single Nb atom on freestanding 1T-HfSe$_2$ monolayer with one Se vacancy in the top Se layer, at the saddle point for penetration through the sheet
functional: r²SCAN+rVV10
height relative to the layer mid-plane (negative below): -0.25 Å
atoms-in-molecules (AIM) charge on Nb: 0.90 e
nearest-neighbor Nb–Se distance: 2.42 Å
nearest-neighbor Nb–Hf distance: 2.82 Å
sheet deformation energy: 3.80 eV

amorphous In-Ga oxide (In:Ga = 1:1), O atom (bonded to 3 In and 1 Ga; 3.32 Å from the defect) at an O vacancy (charge 0; the missing O was bonded to 1 In and 2 Ga; nearest metals Ga at 1.7 Å, Ga at 1.7 Å, In at 2.5 Å, In at 2.9 Å and Ga at 3.2 Å)
functional: r2SCAN meta-GGA
remark: such values missed their lab check; a learned potential made the glass
¹⁷O quadrupolar coupling constant C_Q: -2.92 MHz
EFG asymmetry parameter η: 0.89

amorphous organosilica (SiCOH) with a quarter of its siloxane linkages replaced by Si-CH$_2$-Si (represented by Si$_{32}$C$_{16}$O$_{48}$H$_{32}$), reaction Si-C + NH3 → Si-NH2 + H-C of one molecule with one Si-C bond, attack on Si bonded to 3 O and 1 C, cleaving one 1.84 Å bond to C that carries 2 H and 2 Si, at 106°, 111° and 117° to that bond, site chosen for low product energy
functional: r²SCAN+rVV10
remark: this method missed its lab check on reaction energies; the glass is a bond-switching model
overall reaction energy from the free gas molecule and guest-free glass to the product (negative if downhill): -0.66 eV

Si(100)-(2×1) passivated with one Cl per dimer atom, in which 0.8 Cl/nm² have been swapped for F, reaction Cl(surface) + HF(g) → F(surface) + HCl(g), lateral cell area of 1.18 nm²
functional: HSE06//r²SCAN+rVV10
remark: r2SCAN+rVV10 missed its lab check on metals
average ΔE of reaction over the coverage range from zero to the present coverage: -0.21 eV

wurtzite aluminum nitride, Si atom occupying a N lattice site (Si$_{N}$), charge +2, spin 3/2, about C3v symmetry, nucleus: Al with 3 N at 1.84 Å and 1 Si at 2.39 Å, 2.39 Å from the atom with the most spin, mean of 3 alike
functional: r²SCAN on HSE06 geometries
remark: the isotropic part lacks core polarization
a$_{iso}$(²⁷Al): 17.1 MHz
axial hyperfine coupling constant b of ²⁷Al with A∥ = a + 2b: 6.47 MHz

Y-doped wurtzite Al$_{0.83}$Sc$_{0.17}$N with Y on 2.08% of cation sites, relaxed lattice parameters and positions (zero stress), one Al$_{39}$Sc$_8$YN$_{48}$ SQS, no configurational averaging
functional: DFT (PBEsol)
remark: not checked against measurements
lattice constant a: 3.199 Å
unit-cell parameter c: 5.020 Å

amorphous Zn2SiO4, reaction Si-O + HF → Si-F + H-O of one molecule with one Si-O bond, at one 1.63 Å bond picked as typical, with the attacked Si bonded to 4 O, and the leaving O to 1 Si and 2 Zn at angles of 122° and 129° to the bond
functional: transition-state theory on r²SCAN+rVV10
remark: not checked against measurements; a learned potential made the glass; other bonds change too; the search is unsure in glasses with a metal; rough, as the saddle's unstable mode wasn't resolved; a higher saddle may lie on the way; no tunnelling or back reaction
lg r at 400 °C (reaction frequency r per bond in s⁻¹, gas uptake equilibrated at 1 bar): -5.1
lg r at 900 °C (reaction frequency r per bond in s⁻¹, gas uptake equilibrated at 1 bar): -0.8

Bi-doped rutile TiO$_2$ with 2 Bi replacing Ti and 1 O vacancy per 8 formula units, most stable configuration found, cell and ions fully relaxed, Cm symmetry
functional: r²SCAN+rVV10
remark: not checked against measurements
average length of the bonds to titanium: 1.912 Å
shortest bond distance involving titanium: 1.752 Å
effective coordination number (ECN) of titanium: 4.9
maximum atomic displacement of Ti relative to its ideal position: 0.45 Å
average length of the bonds to bismuth: 2.264 Å
shortest bond distance involving bismuth: 2.172 Å

fluorinated α-Al$_2$O$_3$ (0001) surface with an F coverage of 15.3 nm⁻², ligand transfer F* + BBr3 → Br* + BFBr2, which hands Br to a top Al atom (originally bonded to 3 O and 3 F), lateral cell area of 1.37 nm²
functional: RPBE//r²SCAN+rVV10
remark: r2SCAN+rVV10 missed its lab check on barriers; a surface atom is also pulled from its site
ΔE‡ relative to the adsorbed state: 2.80 eV
transition state energy with respect to the separated reactants: 2.99 eV
E$_a$,rev (from the adsorbed products): 1.33 eV
highest overall barrier between any state and a later state, with the desorption step counted: 2.99 eV

a-InGaZnO$_4$ model prepared by cooling at 3 K/ps, O atom (bonded to 1 In, 1 Ga and 1 Zn; 3.75 Å from the defect) at an O vacancy (charge +2; the missing O was bonded to 2 In, 1 Ga and 1 Zn; nearest metals In at 2.3 Å, Zn at 2.4 Å, In at 2.4 Å, Ga at 2.7 Å and Zn at 3.2 Å)
functional: HSE06 on r²SCAN geometries
remark: such values missed their lab check; a learned potential made the glass; the sign means little, as η is near 1
¹⁷O quadrupolar coupling constant C_Q: -3.07 MHz

Ru(0001) surface with a 1/4 ML p(2×2) oxygen adlayer in hcp hollow sites, surface Ru atom (bonded to 9 Ru, and to C of the adsorbate; 1.1 Å below the adsorbate-free surface's top heavy atom) beside reacted CF (split into CO (with O from the slab, on Ru) and F (on Ru)), 0.99 nm⁻² coverage
functional: r²SCAN ΔSCF on r²SCAN+rVV10 geometries
remark: its lab check passed, but had no case like this; other products may be lower
E$_B$(Ru 3d5/2) (E$_F$ = 0, calibrated to one experimental line): 279.84 eV
Ru 3d5/2 BE shift from the substrate signal: -0.16 eV
Ru 3d5/2 core-level shift excluding final-state screening, relative to the same line of the substrate: -0.32 eV
final-state contribution to the Ru 3d5/2 core-level shift relative to the substrate peak: 0.16 eV

zinc-blende GaSb (F-43m), interstitial H next to interstitial H, in its lowest form at each charge
functional: DD-r²SCAN
remark: not checked against measurements
isotropic elastic dipole in charge state 0 (positive for lattice expansion): 2.4 eV